We ran DFT (LDA) on BN (No. 187) ((0001) biaxial strain, ε = -1%) and found that its strain energy is 6.218 meV atom⁻¹ and its mean in-plane stress (negative in compression) is -11.70 GPa.
We ran rev-vdW-DF2 on NbMoTe₄ (No. 187) ((0001) biaxial strain, ε = +2.4%) (remark: doubtful) and found that its strain energy is 11.80 meV atom⁻¹.
We ran PET-OMat-S (machine-learned potential) on MnZnS₂ (No. 8) ((001) biaxial strain, ε = -0.75%) and found that its strain energy is 0.863 meV atom⁻¹ and its mean in-plane stress (negative in compression) is -0.895 GPa.
When BaSrHfSnO₆ (No. 216) (+1.5% axial strain in the [110] direction) is calculated with DFT-PBE, the strain energy is 2.199 meV atom⁻¹ and the stress along the uniaxial loading direction (positive for tension) is 3.279 GPa.
We ran DFT-PBE on Sc₂O₂Te (No. 139) (-2% axial strain in the [001] direction) and found that its strain energy is 2.848 meV atom⁻¹ and its stress along the uniaxial loading direction (positive for tension) is -2.691 GPa.
When Ba2ZrTe4 (I4/mmm) (-0.8% biaxial strain in the (001) plane) is calculated with DFT-PBE, the strain energy is 1.236 meV atom⁻¹ and the mean in-plane stress (negative in compression) is -0.608 GPa.
When rock-salt CaSe (+1.5% axial strain in the [110] direction) is calculated with PET-OMat-S+D3(BJ) (machine-learned potential), the strain energy is 1.339 meV atom⁻¹ and the stress along the uniaxial loading direction (positive for tension) is 1.132 GPa.
We ran DFT-PBEsol on W₅GeSi₂ (No. 46) ((100) biaxial strain, ε = +1.2%) and found that its strain energy is 6.626 meV atom⁻¹ and its mean in-plane stress (negative in compression) is 6.270 GPa.
We ran GFN1-xTB (tight binding) on ordered Ge₀.₆₂₅Sn₀.₃₇₅ (No. 156) ((112̄0) biaxial strain, ε = -3%) and found that its strain energy is 14.53 meV atom⁻¹ and its mean in-plane stress (negative in compression) is -2.716 GPa.
When PtPd₃Ge₂Si₂ (No. 6) (shear strain of +4.5% between the [010] and [001] directions) is calculated with MACE-MPA-0 (machine-learned potential), the strain energy is 5.326 meV atom⁻¹ and the shear component of the stress tensor is 2.421 GPa.
When Al₄Hf₃C₆ (No. 166) ((0001) biaxial strain, ε = +0.75%) is calculated with PET-OMat-S (machine-learned potential), the strain energy is 1.959 meV atom⁻¹ and the mean in-plane stress (negative in compression) is 3.434 GPa.
When PtZnSeTe (P4/mmm) (-2.4% uniaxial strain along [110]) is calculated with DFT-PBEsol (remark: doubtful), the strain energy is 7.727 meV atom⁻¹.
We ran EAM (force field) on Fe4Ni (Fmmm) (+1% biaxial strain in the (001) plane) and found that its strain energy is 2.198 meV atom⁻¹ and its mean in-plane stress (negative in compression) is 2.950 GPa.
We ran PBE+D3 on CdI2-type MgBr₂ ((0001) biaxial strain, ε = +1%) and found that its strain energy is 1.236 meV atom⁻¹ and its mean in-plane stress (negative in compression) is 0.732 GPa.
We ran PET-OMat-S (machine-learned potential) on Pt₂PdNiGe₄ (No. 6) (-4.5% axial strain in the [001] direction) and found that its strain energy is 10.40 meV atom⁻¹ and its stress along the uniaxial loading direction (positive for tension) is -4.517 GPa.
We ran PET-MAD-S 1.6 (machine-learned potential) on KGaSe₂ (No. 122) ((001) biaxial strain, ε = +1.6%) and found that its strain energy is 2.831 meV atom⁻¹ and its mean in-plane stress (negative in compression) is 0.968 GPa.